Computed values

crystal	space group	observed	method	remark	result
Cu2Ga2Se3S	C2	-	r2SCAN	-	Voigt–Reuss–Hill shear modulus 33.58 GPa; VRH-averaged elastic modulus E 87.42 GPa; highest Γ-point phonon frequency of the simulation cell 327.8 cm^-1; formation energy referenced to the I-42d phases of CuGaSe2 and CuGaS2 4.149 meV/atom; Hill-averaged Poisson ratio 0.302; polycrystalline longitudinal sound velocity 4.725 km s⁻¹
CsRb3Cl8 (cesium rubidium chloride)	Cm, no. 8	-	PET-OMAD-S (machine-learned potential)	-	Voigt–Reuss–Hill shear modulus 4.04 GPa; VRH-averaged elastic modulus E 11.03 GPa; Hill-averaged Poisson ratio 0.364; polycrystalline longitudinal sound velocity 2.667 km s⁻¹; transverse acoustic velocity vT in polycrystalline form 1.233 km s⁻¹; Debye temperature derived from elastic moduli 126.4 K
InAl2BAs4	P3m1, no. 156	-	PBEsol	-	Voigt–Reuss–Hill shear modulus 35.08 GPa; VRH-averaged elastic modulus E 90.63 GPa; elastic tensor component C11 114.2 GPa; elastic tensor component C12 51.50 GPa; elastic tensor component C13 38.15 GPa; elastic tensor component C33 175.3 GPa
OsRuP4 (osmium ruthenium phosphide)	P2/m, no. 10	-	PET-MAD-S 1.6 (machine-learned potential)	-	Voigt–Reuss–Hill shear modulus 142.5 GPa; VRH-averaged elastic modulus E 327.4 GPa; Hill-averaged Poisson ratio 0.149; polycrystalline longitudinal sound velocity 6.653 km s⁻¹; transverse acoustic velocity vT in polycrystalline form 4.274 km s⁻¹; Debye temperature derived from elastic moduli 570.0 K
ScAlN2	C2/m	-	PET-OMAD-S (machine-learned potential)	-	Voigt–Reuss–Hill shear modulus 82.23 GPa; VRH-averaged elastic modulus E 214.1 GPa; Hill-averaged Poisson ratio 0.302; polycrystalline longitudinal sound velocity 8.937 km s⁻¹; transverse acoustic velocity vT in polycrystalline form 4.763 km s⁻¹; Debye temperature derived from elastic moduli 703.0 K
Zr2AgIn	Cmmm	-	PET-OMAD-S (machine-learned potential)	-	Voigt–Reuss–Hill shear modulus 35.92 GPa; VRH-averaged elastic modulus E 96.35 GPa; Hill-averaged Poisson ratio 0.341; polycrystalline longitudinal sound velocity 4.225 km s⁻¹; transverse acoustic velocity vT in polycrystalline form 2.075 km s⁻¹; Debye temperature derived from elastic moduli 254.9 K
Ba2AlVO6 (barium aluminum vanadium oxide)	Fm-3m, no. 225	-	N12	-	Voigt–Reuss–Hill shear modulus 112.3 GPa; VRH-averaged elastic modulus E 276.7 GPa; elastic tensor component C11 270.6 GPa; elastic tensor component C12 122.5 GPa; elastic tensor component C44 148.6 GPa
Pb2WO5 (lead tungsten oxide)	C2/c, no. 15	-	r2SCAN	-	Voigt–Reuss–Hill shear modulus 30.70 GPa; VRH-averaged elastic modulus E 81.70 GPa; highest Γ-point phonon frequency of the simulation cell 873.3 cm^-1; Hill-averaged Poisson ratio 0.331; polycrystalline longitudinal sound velocity 3.595 km s⁻¹; transverse acoustic velocity vT in polycrystalline form 1.808 km s⁻¹
In2BP3	Imm2	-	PBEsol	-	Voigt–Reuss–Hill shear modulus 46.57 GPa; VRH-averaged elastic modulus E 118.2 GPa; Hill-averaged Poisson ratio 0.269; empirical Vickers hardness estimate 7.033 GPa; polycrystalline longitudinal sound velocity 5.630 km s⁻¹
GdMnCo4	F-43m	-	SevenNet-0 (machine-learned potential)	not the ground state	Voigt–Reuss–Hill shear modulus 30.40 GPa; VRH-averaged elastic modulus E 83.93 GPa; elastic tensor component C11 145.0 GPa; elastic tensor component C12 103.0 GPa; elastic tensor component C44 38.91 GPa; Hill-averaged Poisson ratio 0.380
FrBiN2	Fd-3m	-	PET-MAD-S 1.6 (machine-learned potential)	-	Voigt–Reuss–Hill shear modulus 11.13 GPa; VRH-averaged elastic modulus E 30.93 GPa; elastic tensor component C11 49.17 GPa; elastic tensor component C12 45.28 GPa; elastic tensor component C44 28.44 GPa; Hill-averaged Poisson ratio 0.389
La2CuGaSb	P4/mmm	-	MACE-MPA-0 (machine-learned potential)	-	Voigt–Reuss–Hill shear modulus 13.07 GPa; VRH-averaged elastic modulus E 35.92 GPa; elastic tensor component C11 66.07 GPa; elastic tensor component C12 34.26 GPa; elastic tensor component C13 26.59 GPa; elastic tensor component C33 134.6 GPa
HfTiN2Br2	P2/m, no. 10	-	MACE-MPA-0+D3(BJ) (machine-learned potential)	-	Voigt–Reuss–Hill shear modulus 17.79 GPa; VRH-averaged elastic modulus E 48.19 GPa; highest Γ-point phonon frequency of the simulation cell 639.7 cm^-1; formation energy referenced to the R-3m phases of TiNBr and HfNBr 3.188 meV/atom; Hill-averaged Poisson ratio 0.354
GeSi4	Imma, no. 74	Si0.8Ge0.2 (alloy, Fd-3m): Young's modulus = 141 GPa (polycrystal, n-type, spark plasma sintered, nanoindentation), Poisson's ratio = 0.235 (polycrystal, n-type, ball milled and hot pressed), nanoindentation hardness = 13.7 GPa (polycrystal, n-type, spark plasma sintered)	PBEsol	-	Voigt–Reuss–Hill shear modulus 59.67 GPa; VRH-averaged elastic modulus E 146.2 GPa; Hill-averaged Poisson ratio 0.226; empirical Vickers hardness estimate 9.010 GPa; polycrystalline longitudinal sound velocity 7.505 km s⁻¹
W2VC2Si	Amm2, no. 38	-	MACE-MPA-0 (machine-learned potential)	-	Voigt–Reuss–Hill shear modulus 71.47 GPa; VRH-averaged elastic modulus E 195.5 GPa; Hill-averaged Poisson ratio 0.368; polycrystalline longitudinal sound velocity 5.590 km s⁻¹; transverse acoustic velocity vT in polycrystalline form 2.554 km s⁻¹; Debye temperature derived from elastic moduli 375.5 K
K2C4N4IBr	C2/m, no. 12	-	PET-OMAD-S (machine-learned potential)	-	Voigt–Reuss–Hill shear modulus 3.41 GPa; VRH-averaged elastic modulus E 9.24 GPa; highest Γ-point phonon frequency of the simulation cell 2147 cm^-1; Hill-averaged Poisson ratio 0.355; polycrystalline longitudinal sound velocity 2.665 km s⁻¹; transverse acoustic velocity vT in polycrystalline form 1.264 km s⁻¹
BeHg4Se5 (beryllium mercury selenide)	I-4, no. 82	-	PBEsol	-	Voigt–Reuss–Hill shear modulus 18.64 GPa; VRH-averaged elastic modulus E 50.31 GPa; elastic tensor component C11 74.77 GPa; elastic tensor component C12 42.26 GPa; elastic tensor component C13 48.66 GPa; elastic tensor component C33 71.89 GPa
Ag-Au compound Ag3Au5	Amm2, no. 38	-	EAM (force field)	-	Voigt–Reuss–Hill shear modulus 32.73 GPa; VRH-averaged elastic modulus E 91.22 GPa; highest Γ-point phonon frequency of the simulation cell 168.4 cm^-1; mixing energy relative to Au and Ag in the P63/mmc structure -4.244 meV/atom; Hill-averaged Poisson ratio 0.394; polycrystalline longitudinal sound velocity 3.401 km s⁻¹
LaLuTa2O8	C2	-	MACE-MPA-0 (machine-learned potential)	-	Voigt–Reuss–Hill shear modulus 60.57 GPa; VRH-averaged elastic modulus E 159.3 GPa; Hill-averaged Poisson ratio 0.315; polycrystalline longitudinal sound velocity 5.118 km s⁻¹; transverse acoustic velocity vT in polycrystalline form 2.660 km s⁻¹; Debye temperature derived from elastic moduli 377.0 K
La-Cu-Zn compound La4CuZn	P4/mmm, no. 123	-	PBEsol	-	Voigt–Reuss–Hill shear modulus 21.02 GPa; VRH-averaged elastic modulus E 50.73 GPa; elastic tensor component C11 69.36 GPa; elastic tensor component C12 21.06 GPa; elastic tensor component C13 16.85 GPa; elastic tensor component C33 31.59 GPa
InCuSb	F-43m	-	PET-OMat-S (machine-learned potential)	-	Voigt–Reuss–Hill shear modulus 7.05 GPa; VRH-averaged elastic modulus E 20.36 GPa; elastic tensor component C11 86.87 GPa; elastic tensor component C12 48.48 GPa; elastic tensor component C44 3.05 GPa; Hill-averaged Poisson ratio 0.445
ZnLaLuSiO6	R3	-	SevenNet-0 (machine-learned potential)	-	Voigt–Reuss–Hill shear modulus 65.00 GPa; VRH-averaged elastic modulus E 171.8 GPa; elastic tensor component C11 274.1 GPa; elastic tensor component C12 139.2 GPa; elastic tensor component C13 90.41 GPa; elastic tensor component C33 259.9 GPa
LaPd4Pt	Cmmm	-	PET-OMat-S (machine-learned potential)	-	Voigt–Reuss–Hill shear modulus 50.33 GPa; VRH-averaged elastic modulus E 133.9 GPa; Hill-averaged Poisson ratio 0.330; polycrystalline longitudinal sound velocity 4.213 km s⁻¹; transverse acoustic velocity vT in polycrystalline form 2.121 km s⁻¹; Debye temperature derived from elastic moduli 266.4 K
Ag4Cu4Bi3Sb (silver copper bismuth antimonide)	P-43m, no. 215	-	MACE-MPA-0 (machine-learned potential)	-	Voigt–Reuss–Hill shear modulus 16.98 GPa; VRH-averaged elastic modulus E 46.63 GPa; highest Γ-point phonon frequency of the simulation cell 145.8 cm^-1; formation energy referenced to the F-43m phases of AgCuSb and AgCuBi -0.672 meV/atom; Hill-averaged Poisson ratio 0.373; polycrystalline longitudinal sound velocity 3.005 km s⁻¹
Zn3STe2	Imm2, no. 44	-	PBEsol	-	Voigt–Reuss–Hill shear modulus 26.99 GPa; VRH-averaged elastic modulus E 70.00 GPa; Hill-averaged Poisson ratio 0.297; polycrystalline longitudinal sound velocity 4.154 km s⁻¹; transverse acoustic velocity vT in polycrystalline form 2.233 km s⁻¹
SiGe9	I-4m2, no. 119	-	PBEsol	-	Voigt–Reuss–Hill shear modulus 50.37 GPa; VRH-averaged elastic modulus E 121.9 GPa; elastic tensor component C11 144.4 GPa; elastic tensor component C12 20.67 GPa; elastic tensor component C13 45.37 GPa
CsGaAsH	P3m1, no. 156	-	PET-OMAD-S (machine-learned potential)	-	Voigt–Reuss–Hill shear modulus 18.92 GPa; VRH-averaged elastic modulus E 47.42 GPa; elastic tensor component C11 69.62 GPa; elastic tensor component C12 20.34 GPa; elastic tensor component C13 18.38 GPa; elastic tensor component C33 42.81 GPa
Pb7SnS8	P4/mmm	-	PBEsol	-	Voigt–Reuss–Hill shear modulus 32.39 GPa; VRH-averaged elastic modulus E 82.32 GPa; elastic tensor component C11 146.1 GPa; elastic tensor component C12 17.22 GPa; elastic tensor component C13 15.92 GPa; elastic tensor component C33 148.2 GPa
Sr3Ti2SnO9 (strontium titanium tin oxide)	P-3m1, no. 164	-	PBEsol	-	Voigt–Reuss–Hill shear modulus 105.3 GPa; VRH-averaged elastic modulus E 263.1 GPa; elastic tensor component C11 313.4 GPa; elastic tensor component C12 105.7 GPa; elastic tensor component C13 109.3 GPa
KRbMg3GeP4	P2, no. 3	-	PBEsol	-	Voigt–Reuss–Hill shear modulus 15.07 GPa; VRH-averaged elastic modulus E 37.90 GPa; highest Γ-point phonon frequency of the simulation cell 373.8 cm^-1; formation energy referenced to the C222 phases of Rb2Mg3GeP4 and K2Mg3GeP4 0.316 meV/atom; Hill-averaged Poisson ratio 0.257; polycrystalline longitudinal sound velocity 4.164 km s⁻¹
HfLi3CuZn	R3m	-	PET-OMat-S (machine-learned potential)	-	Voigt–Reuss–Hill shear modulus 29.74 GPa; VRH-averaged elastic modulus E 75.74 GPa; elastic tensor component C11 102.6 GPa; elastic tensor component C12 37.33 GPa; elastic tensor component C13 35.04 GPa; elastic tensor component C33 83.75 GPa
CsAuMnTe2	Cmme	-	MACE-MPA-0 (machine-learned potential)	not the ground state	Voigt–Reuss–Hill shear modulus 6.37 GPa; VRH-averaged elastic modulus E 16.81 GPa; Hill-averaged Poisson ratio 0.320; polycrystalline longitudinal sound velocity 2.032 km s⁻¹; transverse acoustic velocity vT in polycrystalline form 1.045 km s⁻¹; Debye temperature derived from elastic moduli 105.1 K